Within r2SCAN, N_O in low-density a-InGaZnO4 (5.53 g/cm³) (at an O site originally bonded to Ga at 1.86 Å, Zn at 1.94 Å, In at 2.32 Å, In at 2.40 Å, Fermi level at the conduction band minimum, against ½N2 and ½O2) (remark: a learned potential made the glass; not checked against measurements, and a related check on crystals missed; one site in one model) is found to have a formation energy at charge +1 of 5.80 eV and a formation energy at charge -1 of 4.12 eV. the elementary step *Al(CH3)2 + *RuCl2(CO)3 → *Al(CH3)2Cl + *RuCl(CO)3 on the Ru(0001) surface was studied in rev-vdW-DF2 (remark: this method puts whole depositions too far uphill), where its reaction energy for separately adsorbed reactants and products equals -0.41 eV. Within detailed balance with unit sticking on RPBE//rev-vdW-DF2, adsorbed AlHCl2 on Al-terminated θ-CuAl2(001) (remark: the same calculation in rev-vdW-DF2 missed its lab check on binding energies) is found to have a base-10 logarithm of the desorption rate constant in s⁻¹ at 200 °C of 5.2, a base-10 logarithm of the desorption rate constant in s⁻¹ at 300 °C of 7.1 and a base-10 logarithm of the desorption rate constant in s⁻¹ at 400 °C of 8.5. grain-boundary O in fcc Cu (Σ27 symmetric tilt, (115) plane, [1-10] axis) (one solute atom per 1.00 nm²) was studied in RPBE (remark: only its sign in r2SCAN was checked against measurements), where its solute-induced change in the work of separation per solute atom in the Rice-Wang model, solute staying where cleavage leaves it (negative = embrittling) equals -1.29 eV. gaseous SiMe(NH2)2 (name: diamido(methyl)silicon) was studied in ωB97M-V//ωB97X-D3(BJ), where its r_rms of the orbital vacated on vertical ionisation equals 1.8 Å. Within harmonic transition-state theory on optB88-vdW//rev-vdW-DF2, surface decomposition of CCN* to C2* + N* on the Si termination of TiSi2(111) in the C54 phase (remark: the same calculation in rev-vdW-DF2 missed its lab check on barriers; the surface itself rearranges; a much lower path may exist) is found to have a decadic logarithm of the forward rate coefficient in s⁻¹ at 200 °C of 0.4, a decadic logarithm of the forward rate coefficient in s⁻¹ at 300 °C of 2.7, a decadic logarithm of the forward rate coefficient in s⁻¹ at 400 °C of 4.3 and a log10 of the reverse rate constant in s⁻¹ at 300 °C, per site at unit coverages of 0.0. gaseous SiF3(OH) (name: trifluoro(hydroxy)silane) was studied in ωB97M-V//ωB97X-D3(BJ), where its O 2p weight in the hole orbital created by vertical ionization equals 81 %, its F 2p weight in the hole orbital created by vertical ionization equals 17 % and its r_rms of the orbital vacated on vertical ionisation equals 1.3 Å. Within r2SCAN, Ta_i diffusion in dititanium nitride (Ti2N) in P4_2/mnm, #136 (remark: not checked against measurements) is found to have an energy barrier for migration parallel to [110] of 1.64 eV, an activation energy for migration in three dimensions of 1.75 eV, a dissolution energy of Ta at the rate-limiting saddle point (reference: bulk tantalum) of 7.32 eV, a ΔE (true interstitial − most stable form, on a host atom's site) of 0.93 eV and a direct interstitial hopping barrier (no intermediate substitutional configuration) of 0.82 eV. In incorporated on the Si sublattice (In_Si) in 4H-carborundum (in its lowest form at each charge) was studied in r2SCAN (remark: not checked against measurements), where its minimum principal component of the elastic dipole tensor for q = 0 (positive = expansive) equals 9.5 eV, its second-largest principal component of the elastic dipole tensor for charge state 0 (positive if the defect expands the lattice) equals 17.2 eV and its P_1 in the 0 charge state (elastic dipole principal values ordered P_1 ≥ P_2 ≥ P_3, positive for dilatation of the crystal) equals 17.4 eV. Within B2GP-PLYP-D3(BJ)//ωB97X-D3(BJ), the gas-phase dissociation 2-C5F8 → CF3CCCF2 + CF3 (parent molecule: octafluoro-2-pentyne) (remark: not checked against measurements) is found to have a bond dissociation energy (BDE) at 0 K of 3.56 eV. the aqueous cleavage of the Si-O bond of Si(CH3)3-OSiH3 (a cluster model of a low-k organosilicate) by HF2⁻ (3 further explicit waters, etchant at 1 mol/L, associative path) was studied in ωB97M-V/C-PCM//B3LYP-D4 (remark: this method missed its lab check), where its ΔG of the reactant complex vs. separated reactants (25 °C) equals 38.8 kJ mol⁻¹, its ΔG‡(TS1) vs. separated reactants (Si–F formation, 25 °C) equals 92.9 kJ mol⁻¹, its ΔG(INT) vs. separated reactants (adduct, 25 °C) equals 82.5 kJ mol⁻¹ and its Gibbs energy ΔG of the post-reactive complex relative to the reactants at infinite separation (25 °C) equals 41.9 kJ mol⁻¹. the splitting of the silicon model compound Si(OH)3-SiH2OH at the Si-Si bond by HF in water (3 further explicit waters, etchant at 1 mol/L, associative path) was studied in DLPNO-CCSD(T)/CBS//B3LYP-D4 plus ωB97M-V/SMD solvation (remark: this method missed its lab check), where its ΔG of the reactant complex vs. separated reactants (25 °C) equals 20.7 kJ mol⁻¹, its Gibbs free energy difference ΔG at 25 °C of transition state 1 (Si-F formation accompanied by H transfer) with respect to the sum of the isolated reactants equals 61.2 kJ mol⁻¹, its free energy of intermediate 1 (adduct) at 25 °C with respect to the separated reactants equals 41.1 kJ mol⁻¹, its ΔG‡ of TS2 (Si–Si scission, 25 °C) measured from the separated reactants equals 91.6 kJ mol⁻¹, its G_rel of intermediate 2 after bond scission and attachment of a new group to the center (25 °C, reference: separated reactants) equals 51.1 kJ mol⁻¹ and its Gibbs energy ΔG of transition state 3 (involving 2 hydrogen transfers) at 25 °C referenced to the reactants at infinite separation equals 66.5 kJ mol⁻¹.